surface reaction CH$_3$CH$_2$CH$_3$_ads → CH$_3$CH$_2$CH$_2$_ads + H_ads on Ti$_5$Si$_3$(0001), Si/Ti termination by RPBE//rev-vdW-DF2 (remark: not checked against measurements; the program warned about an electronic state) => reaction energy with each species adsorbed separately -1.45 eV
single quintuple layer of Ga$_2$SeTe$_2$ in the α-In$_2$Se$_3$ type with Se-Ga-Te-Ga-Te atomic sheets from the bottom, relative to polar (tetrahedral site at bottom), AbCaB stacking with both metal sites octahedral and the middle anion centred, polar lattice by PBEsol (remark: not checked against measurements; rough, as the gap is nearly or fully closed; the gap closes away from the polar form, so it's sensitive to the k-mesh) => relative energy with respect to the polar structure 127.90 meV per 5-atom cell
aqueous-phase scission of the germanium–oxygen bond in Ge(OH)$_3$-OGe(OH)$_3$ (a molecular model for GeO$_2$) by HF, 1 further explicit water, etchant at 1 mol/L, associative path by r²SCAN-D4/SMD//B3LYP-D4 (remark: this method missed its lab check) => Gibbs free energy of the fourth transition state (Ge-O bond cleavage) relative to the separated reactants at 25 °C 13.6 kJ/mol, ΔG$_{PC}$ relative to isolated reactants (T = 25 °C) -0.1 kJ/mol
alpha-quartz SiO$_2$ (space group P3$_2$21), vacancy–H defect pair (V$_{O}$–H$_{i}$), total magnetic moment 0 μB for q = +1 and 1 μB for q = 0 by HISS (remark: one charge is never the lowest (negative U); one vibration describes it poorly; such values missed their lab check) => S (q = +1, from the q = 0 geometry) 86, effective mode energy in charge state +1, one-dimensional +1/0 configuration coordinate 33 meV, effective mode energy in charge state 0, one-dimensional +1/0 configuration coordinate 18 meV, PL band width W(0 K) for hole capture by the 0 state 0.55 eV
a-InZnO (In:Zn = 1:1), Zn atom (bonded to 4 O; 3.54 Å from the defect) at interstitial H (charge -1; as a hydroxyl; nearest metals Zn at 2.5 Å, Zn at 2.5 Å, In at 2.6 Å, In at 2.9 Å and In at 3.1 Å) by LAK on r²SCAN geometries (remark: such values missed their lab check; a learned potential made the glass; it may ionize in a larger cell; metals trap two of the electrons, and in HSE06 such forms are almost never as stable as charge +1; includes a lasting rearrangement of the glass) => zinc-67 quadrupolar coupling C_Q 26.6 MHz
C on O's site with added H near the interface of amorphous Al2O3 on amorphous InGaZnO4, 3.5 Å into the amorphous InGaZnO4 from interface 2 by HSE06 (remark: one site in one model; one charge is only metastable; the passivant doesn't stay bonded at the defect; includes a wider rearrangement of the stack; an unsure charge correction; this method missed its lab check) => +5/+4 CTL referenced to the VBM of amorphous InGaZnO$_4$ 4.27 eV
Pt_Si point defect near the Si$_3$N$_4$/Si(001) interface, d$_{int}$ = 3.9 Å (in Si, from interface #1) by HISS (remark: one site in one model; one charge is only metastable) => ε(+2/+1) − E$_{VBM}$, Si -0.04 eV, ε(-1/-2) − E$_{VBM}$, Si 1.65 eV
bixbyite In$_2$O$_3$, Tc-on-In substitution, charge +3, spin 1/2, on the In site with 6 O at a mean 2.19 Å, about C2 symmetry, nucleus: Tc with 6 O at 1.78 to 2.18 Å, part of the defect and with the most spin by HSE06 (remark: transition-metal guests' couplings missed their lab check; the orbital term is left out, and may be large) => ⁹⁹Tc dipolar hyperfine constant b (A∥ = a + 2b) -136 MHz
amorphous Si2N2O with 1.7 NH2, 3.4 OH and 3.4 NH per nm², reaction NH2* + H2O → OH* + NH3 (surface group's replacement), 1.18 nm² cell by HSE06-D3(BJ)//r²SCAN+rVV10 (remark: not checked against measurements; one patch of a glass that a learned potential made) => reactant adsorption energy (negative if bound) -0.86 eV, final-state energy with the by-product desorbed, referenced to the isolated reactants (best site found) -0.45 eV
parallel bilayer of CdI2-type ZnBr2 on HfSe2 midway between AbC AbC and AbC BcA stacking, atomic planes listed from the bottom, A/B/C for anions, layers strained to share one in-plane unit cell by r²SCAN+rVV10 (remark: not checked against measurements) => total energy referenced to the AbC AbC stacking order 16.19 meV per unit cell, d$_{int}$ (distance between the layers' facing atomic planes) 3.343 angstrom, Δφ (electrostatic potential in vacuum, above minus below) 75.3 mV
transfer of one hydrogen atom from HCOOH* to the surface, leaving COOH*, on Ru(0001) initially covered with 1.3 Cp rings/nm², cell cross-section 1.59 nm^2 by harmonic transition-state theory on optB88-vdW//rev-vdW-DF2 (remark: the same calculation in rev-vdW-DF2 missed its lab check on clean surfaces' barriers; any barrier to entering the layer is left out) => log₁₀ of the reaction probability per gas-surface collision at 300 °C, without blocking by the layer -0.1
amorphous Ga$_2$O$_3$ (a-Ga$_2$O$_3$), Ga atom (bonded to 5 O; 3.96 Å from the defect) at an O vacancy (charge 0; the missing O was bonded to 3 Ga; nearest metals Ga at 1.7 Å, Ga at 1.7 Å, Ga at 2.1 Å, Ga at 3.1 Å and Ga at 3.2 Å) by HSE06 on r²SCAN geometries (remark: such values missed their lab check; a learned potential made the glass) => gallium-71 quadrupolar coupling C_Q 24.3 MHz
amorphous In-Ga-Zn-O (In:Ga:Zn = 3:1:2), Zn atom (bonded to 5 O; 3.79 Å from the defect) at an O vacancy holding one H (charge +1; as H on metal; the missing O was bonded to 3 In and 1 Ga; nearest metals Ga at 1.9 Å, In at 2.2 Å, In at 2.3 Å, In at 2.7 Å and Zn at 3.0 Å) by r2SCAN (remark: not checked against measurements; a learned potential made the glass; without the cell's charged background, about 0.2 eV higher per unit of positive charge; with the core hole its sign may differ) => Zn 1s XPS binding energy shift (initial-state approximation) referenced to the mean of all Zn sites in the defect-free film -0.12 eV, initial-state zinc 1s core-electron binding energy minus that of the same atom without the defect 0.02 eV
3C-SiC, Ag-on-Si substitution, total magnetic moment 3 μB for q = 0 and 2 μB for q = -1 by HISS (remark: the spin is unsure; such values missed their lab check) => classical (Franck-Condon) emission energy for radiative electron capture at charge 0 0.55 eV, vertical optical transition energy for electron ionization at q = -1 1.12 eV, photon energy of vertical emission on hole capture at charge -1, if radiative 1.63 eV, E$_{opt}$ (vertical), hole photoionization to the valence band from charge 0 2.20 eV
splitting of surface-bound CH$_3$CH(CH$_3$)OH into surface-bound CH$_3$C(CH$_3$)OH and one H adatom on Mo(110) with C6H5C2H5 preadsorbed at an areal density of 1.7 nm⁻², 1.75 nm² cell, PhEt: ethylbenzene by rev-vdW-DF2 (remark: the search may have missed a lower arrangement of the layer) => breaking C-H bond distance at the TS 1.50 angstrom, imaginary frequency of the transition state (magnitude, rigid slab) 1033 1/cm, net Bader charge of the adsorbate at the transition state -0.41 e, ZPVE correction to the forward barrier height -0.20 eV
V_O near the SiO$_2$/Si$_{0.75}$Ge$_{0.25}$(110) interface, Si$_{0.75}$Ge$_{0.25}$ strained to Si, layer: amorphous SiO$_2$, distance from interface 1: 5.1 Å, bonded atoms: 2 Si by HSE06 (remark: one site in one model; the carrier is trapped on other atoms nearby; its rebonding leaves an atom further out short of a bond; the defect moves or rebonds away from this site; not converged with the cell's size; this method missed its lab check) => effective U for charge state +1 -1.30 eV
reaction HfCp2(NH)Cl2* → HfCp2Cl2* + NH* on Hf/N-terminated HfN(100) by RPBE//rev-vdW-DF2 (remark: this method puts whole depositions too far uphill) => reaction energy with each species adsorbed separately 0.63 eV
aqueous conversion of [TeO2(C2H4NO2)2(OH)]⁻ (distorted octahedral, singlet, ligand bound by 2 amine N and 1 carboxyl O) to [TeO2(C2H4NO2)(C2H5NO2)(OH)2]⁻ (octahedral, singlet, ligand bound by 1 amine N and 1 carboxyl O, protonated at amine N), balanced by liquid water; ligand, in any protonation state: glycinate by ωB97M-V/SMD//B3LYP-D4 with no outer waters (remark: not checked against measurements) => standard free energy change ΔG° at 25 °C 7.8 kJ/mol
amorphous Ga-Zn oxide (Ga:Zn = 1:5), O atom (of those within 4 Å) whose 1s level changes most at an O vacancy (charge 0) by LAK with a full core hole on r²SCAN geometries (remark: such values missed their lab check; a learned potential made the glass; some sites include a lasting rearrangement of the glass) => highest value over 28 sites of the oxygen K-edge X-ray absorption onset shift, referenced to the same atom without the defect -0.05 eV, 1σ dispersion of the change in onset position of the oxygen K absorption edge over 28 sites 0.18 eV, mean change in the oxygen K-edge X-ray absorption onset energy of the same atom on introducing the defect (8 sites coordinated to 1 Ga and 2 Zn) -0.33 eV, mean change in the oxygen K-edge X-ray absorption onset energy of the same atom on introducing the defect (6 sites coordinated to 1 Ga and 3 Zn) -0.34 eV, O K-edge XANES onset-energy shift relative to the defect-free host at the same atom, averaged over the 3 sites coordinated by 3 Zn -0.31 eV, O K-edge XANES onset-energy shift relative to the defect-free host at the same atom, averaged over the 9 sites coordinated by 4 Zn -0.17 eV
hexagonal BN (space group P6$_3$mc), hexagonal wurtzite, tensile loading parallel to [2-1-10], cell otherwise free to deform by r2SCAN (remark: past the first instability in r2SCAN) => volume strain ε$_V$ in tension at ε = 17.5% 14.1 %, volume strain ε$_V$ in tension at ε = 20% 16.2 %, volume strain ε$_V$ in tension at ε = 22.5% 18.3 %, volume strain ε$_V$ in tension at ε = 25% 20.4 %, volume strain ε$_V$ in tension at ε = 27.5% 22.6 %
non-crystalline Y$_2$O$_3$, reaction Y-O + H2 → Y-H + H-O of one molecule with one Y-O bond, reacting bond 2.28 Å, picked for a low product, attacked Y CN(O) = 6, leaving O CN(Y) = 4, angles to the bond 89°/100°/134° by transition-state theory on r²SCAN+rVV10 (remark: not checked against measurements; a learned potential made the glass; other bonds change too; may be several orders of magnitude too high; the search is unsure in glasses with a metal; the attacked bond doesn't fully break; no tunnelling or back reaction) => log10(k/s⁻¹) at 25 °C, with the molecule already next to the bond 8.2, reaction rate per bond at 25 °C in equilibrium with a gas reservoir at 1 bar (log10 of the value in s⁻¹) -3.7
orthorhombic Ni$_2$Si (space group Pnma), migration of the Na interstitial, lattice constants ordered as b < a < c by r2SCAN => sodium Bader net charge in the minimum-energy state 0.76 e, magnetic moment of Na in the lowest-energy state 0 Bohr magnetons, ground-state relaxation volume 26.3 Å³, shortest Na–Si interatomic distance in the most stable configuration 2.55 angstrom, shortest Na–Ni interatomic distance in the most stable configuration 2.63 angstrom
gas-phase dissociative electron attachment e⁻ + SbMe2(OiPr) → SbMe(OiPr) + CH3⁻ by B2GP-PLYP-D3(BJ)//ωB97X-D3(BJ) (remark: not checked against measurements) => 0 K thermochemical threshold energy 2.49 eV
HfSi (space group Pnma), added Hf atom, having taken the site of one Si, which it pushed off by PBEsol + dilute-defect thermodynamics (remark: not checked against measurements) => effective energy of formation of the defect at low temperature, stoichiometric crystal 7.86 eV